DFT results

compound & space group & system & functional & remark & result \\
\hline
C1 Mo1 Ti1 & R3m & - & PET-OMat-S (machine-learned potential) & doubtful: the cell is unstable against strain in DFT & B_0 204 GPa \\
(101) Ir1 Rh1 Ti4 surface & P4/mmm & film 8.7 angstroms in thickness & r²SCAN & - & surface energy σ 2.52 J/m^2 \\
Pb4Cd3S5Te2 & P1 & neutral Te-on-Pb antisite (site 2 of 4), 28-atom cell & HSE06 & - & calculated largest spacing between adjacent energy levels near the Fermi level 1.108 eV; calculated HOMO-LUMO gap 1.108 eV \\
Bi2 Sb1 Se3 & P3̄m1 & As substitutional on Bi (site 2 of 2), 1/12 substitution & r2SCAN+D3(BJ)-ATM & - & substitution energy E_sub 0.91 eV \\
In3Ga3SeTe5 & Cm & - & HISS & - & calculated band gap E_g 1.73 eV \\
Pd5Zn6 & C2/m & (110) surface, 10.5 Å film & r2SCAN+D3(BJ) & - & work function φ 4.19 eV \\
(100) Ag4 Cu1 surface & P4/nmm & film 11.4 angstroms in thickness & r²SCAN & - & work function φ 4.19 eV \\
Pt4 Ru1 W5 & P4/mmm & - & r2SCAN+SOC & doubtful: it includes the strain energy of another functional's geometry & formation energy per atom -0.12 eV/atom \\
Au2Ag3 & - & (0001) film, about 12 Å thick ({111} on the underlying cubic axes), with Li for the outermost Ag & PBEsol & doubtful & work function φ 3.55 eV \\
(101) Ni2 Si3 Ti1 surface & I4/mmm & film 3.7 angstroms in thickness & r2SCAN+rVV10 & - & work function φ 4.65 eV \\
Cd5 Hg2 Se7 & P1 & neutral missing Cd atom (site 2 of 5), supercell of 28 atoms & HSE06 & - & calculated largest spacing between adjacent energy levels near the Fermi level 1.062 eV; calculated HOMO-LUMO gap 0.000 eV \\
Ta₂AlC MAX phase & P6₃/mmc & Zr substitutional on Ta, 6.25% Zr substitution & PBEsol & - & density of states within about 0.4 eV of the Fermi energy 0.307 states/eV per atom \\